With r2SCAN meta-GGA, we obtain for TiNi15Sn4 intermetallic (space group P4/mmm, No. 123) a titanium electric field gradient (Vzz) of 1.05 ×10²¹ V/m², an EFG asymmetry parameter η at the Ti site of 0.00, a Ti quadrupolar coupling magnitude of 6.28 MHz and a highest Ti NQR frequency of 1.35 MHz.
With r²SCAN+rVV10, we obtain for K2CeBr4Cl2 (space group C2/m) a potassium electric field gradient (Vzz) of -1.10 ×10²¹ V/m², an EFG asymmetry parameter η at the K site of 0.18, a K quadrupolar coupling magnitude of 1.60 MHz, a highest K NQR frequency of 0.803 MHz, a cerium electric field gradient (Vzz) of -5.57 ×10²¹ V/m² and an EFG asymmetry parameter η at the Ce site of 0.59.
Calculations on the calcium actinium zirconium oxide CaAc2ZrO6 (space group P21/c, No. 14) with r2SCAN meta-GGA yield a calcium electric field gradient (Vzz) of 0.61 ×10²¹ V/m², an EFG asymmetry parameter η at the Ca site of 0.50, a Ca quadrupolar coupling magnitude of 0.602 MHz, a highest Ca NQR frequency of 0.126 MHz, an actinium electric field gradient (Vzz) of -28.3 ×10²¹ V/m² and an EFG asymmetry parameter η at the Ac site of 0.23.
Calculations on Cu4Au (space group I4/m) with r2SCAN meta-GGA yield a copper electric field gradient (Vzz) of 0.73 ×10²¹ V/m², an EFG asymmetry parameter η at the Cu site of 0.73, a Cu quadrupolar coupling magnitude of 3.86 MHz and a highest Cu NQR frequency of 2.09 MHz.
Calculations on C6H6N2O (space group P21/c, No. 14) with r²SCAN+rVV10 yield an oxygen electric field gradient (Vzz) of -13.7 ×10²¹ V/m², an EFG asymmetry parameter η at the O site of 0.53, an O quadrupolar coupling magnitude of 8.46 MHz and a highest O NQR frequency of 2.42 MHz.
Calculations on ScPd6Ga intermetallic (space group Cmmm, No. 65) with r2SCAN meta-GGA yield a scandium electric field gradient (Vzz) of -1.22 ×10²¹ V/m², an EFG asymmetry parameter η at the Sc site of 0.78, a Sc quadrupolar coupling magnitude of 6.50 MHz, a highest Sc NQR frequency of 1.30 MHz, a gallium electric field gradient (Vzz) of 2.17 ×10²¹ V/m² and an EFG asymmetry parameter η at the Ga site of 0.95.
With r2SCAN meta-GGA, we obtain for the titanium nickel antimonide Ti6NiSb2 (space group P-62m, No. 189) a nickel electric field gradient (Vzz) of 5.08 ×10²¹ V/m², an EFG asymmetry parameter η at the Ni site of 0.04, a Ni quadrupolar coupling magnitude of 19.9 MHz, a highest Ni NQR frequency of 9.96 MHz, an antimony electric field gradient (Vzz) of 5.87 ×10²¹ V/m² and an EFG asymmetry parameter η at the Sb site of 0.08.
Calculations on the iron zinc boride Fe3ZnB2 (space group C2/m, No. 12) with r2SCAN meta-GGA yield a zinc electric field gradient (Vzz) of -3.70 ×10²¹ V/m², an EFG asymmetry parameter η at the Zn site of 0.14, a Zn quadrupolar coupling magnitude of 10.9 MHz and a highest Zn NQR frequency of 3.26 MHz.
With r²SCAN+rVV10, we obtain for Sr3RhBi intermetallic (space group C2/m, No. 12) a rhodium electric field gradient (Vzz) of 3.01 ×10²¹ V/m², an EFG asymmetry parameter η at the Rh site of 0.91, a bismuth electric field gradient (Vzz) of 16.2 ×10²¹ V/m², an EFG asymmetry parameter η at the Bi site of 0.56, a Bi quadrupolar coupling magnitude of 165 MHz and a highest Bi NQR frequency of 26.8 MHz.
Calculations on the barium indium zirconium oxide Ba2InZrO6 (space group Fm-3m, No. 225) with r2SCAN meta-GGA yield a barium electric field gradient (Vzz) of 0.00 ×10²¹ V/m², an indium electric field gradient (Vzz) of 0.00 ×10²¹ V/m², a zirconium electric field gradient (Vzz) of 0.00 ×10²¹ V/m², an oxygen electric field gradient (Vzz) of 2.33 ×10²¹ V/m², an EFG asymmetry parameter η at the O site of 0.00 and an O quadrupolar coupling magnitude of 1.44 MHz.
With r2SCAN meta-GGA, we obtain for NbVIr6 intermetallic (space group P-6m2, No. 187) a niobium electric field gradient (Vzz) of -3.36 ×10²¹ V/m², an EFG asymmetry parameter η at the Nb site of 0.00, a Nb quadrupolar coupling magnitude of 26.0 MHz, a highest Nb NQR frequency of 4.33 MHz, a vanadium electric field gradient (Vzz) of -1.59 ×10²¹ V/m² and an EFG asymmetry parameter η at the V site of 0.00.
Calculations on Sc2Zn15Al2 (space group R-3m) with r2SCAN meta-GGA yield a scandium electric field gradient (Vzz) of 0.53 ×10²¹ V/m², an EFG asymmetry parameter η at the Sc site of 0.00, a Sc quadrupolar coupling magnitude of 2.81 MHz, a highest Sc NQR frequency of 0.603 MHz, an aluminum electric field gradient (Vzz) of -2.01 ×10²¹ V/m² and an EFG asymmetry parameter η at the Al site of 0.00.
Calculations on Fr4Pa3Si4O17 (space group C2/m) with r2SCAN meta-GGA yield a silicon electric field gradient (Vzz) of 2.00 ×10²¹ V/m² and an EFG asymmetry parameter η at the Si site of 0.33.
Calculations on Zr4NiGa3 intermetallic (space group Pmm2, No. 25) with r2SCAN meta-GGA yield a nickel electric field gradient (Vzz) of -1.66 ×10²¹ V/m², an EFG asymmetry parameter η at the Ni site of 0.49, a Ni quadrupolar coupling magnitude of 6.51 MHz and a highest Ni NQR frequency of 3.38 MHz.
With r2SCAN meta-GGA, we obtain for Zr2RhGa2 intermetallic (space group P4/mbm, No. 127) a zirconium electric field gradient (Vzz) of -6.20 ×10²¹ V/m², an EFG asymmetry parameter η at the Zr site of 0.22, a Zr quadrupolar coupling magnitude of 26.4 MHz, a highest Zr NQR frequency of 7.85 MHz, a rhodium electric field gradient (Vzz) of 3.49 ×10²¹ V/m² and an EFG asymmetry parameter η at the Rh site of 0.00.
With r2SCAN meta-GGA, we obtain for SrGd2PtO5 (space group P4/mbm) a strontium electric field gradient (Vzz) of -2.05 ×10²¹ V/m², an EFG asymmetry parameter η at the Sr site of 0.00, a Sr quadrupolar coupling magnitude of 15.2 MHz, a highest Sr NQR frequency of 2.53 MHz, a gadolinium electric field gradient (Vzz) of 8.74 ×10²¹ V/m² and an EFG asymmetry parameter η at the Gd site of 0.42.